Mg₁₅Y in P-6m2 by r²SCAN -> density of states within about 0.4 eV of the Fermi level 0.443 states/eV per atom
TiCu₇Al₅ in C2, neutral Al vacancy (next to 5 Al, 8 Cu and 1 Ti), 26 atoms/cell by r²SCAN -> density of states within about 0.4 eV of the Fermi level 0.417 states/eV per atom
VRuCoGa in P4mm by SOGGA11 -> density of states within about 0.4 eV of the Fermi level 0.995 states/eV per atom, spin polarisation near the Fermi level 15.26 %, largest spin moment on one atom 0.500 μB
Co₃PtNi₂ in I4₁/amd by SOGGA -> density of states within about 0.4 eV of the Fermi level 1.177 states/eV per atom, spin polarisation near the Fermi level -61.94 %, largest spin moment on one atom 1.731 μB
Ir₄Al₃Sn₃ in P2/m by HISS -> density of states within about 0.4 eV of the Fermi level 0.224 states/eV per atom
TiVGe in I4/mmm, neutral Ge vacancy, 30 atoms/cell by HISS -> density of states within about 0.4 eV of the Fermi level 0.452 states/eV per atom
La₂Pt₃AgSi₄ in P-4m2, neutral Si vacancy (site 1 of 3), 40 atoms/cell by r²SCAN -> density of states within about 0.4 eV of the Fermi level 0.442 states/eV per atom
ZrSi₂ in C2/c, Au replacing Si (next to 4 Si and 4 Zr), 1/20 substitution by HSE -> density of states within about 0.4 eV of the Fermi level 0.195 states/eV per atom
TiIr₂Al in I4/mmm, Ru replacing Ir, 1/16 substitution by r²SCAN -> density of states within about 0.4 eV of the Fermi level 0.245 states/eV per atom
L21 ScCu₂Al by r2SCAN-L -> density of states within about 0.4 eV of the Fermi level 0.391 states/eV per atom
ZrTiSe₃Te in Pm, neutral antisite Te on the Se sublattice (site 4 of 6), 24 atoms/cell by rVV10 -> density of states within about 0.4 eV of the Fermi level 0.389 states/eV per atom
Ca4InSb in P4/mmm by GGA-PBEsol -> density of states within about 0.4 eV of the Fermi level 0.454 states/eV per atom
Hf6PdIn2 in P-62m, neutral H interstitial, 27-atom cell by r²SCAN -> density of states within about 0.4 eV of the Fermi level 0.793 states/eV per atom
Ta₅WCN₅ in Pm, S replacing N (site 1 of 5), 1/10 substitution by GGA-PBEsol -> density of states within about 0.4 eV of the Fermi level 0.253 states/eV per atom
La9Ru4In5 in I4/mmm, neutral In vacancy (8-fold site), 36-atom cell by r2SCAN+SOC -> density of states within about 0.4 eV of the Fermi level 0.779 states/eV per atom
TaIr in Pmma by LDA -> density of states within about 0.4 eV of the Fermi level 0.760 states/eV per atom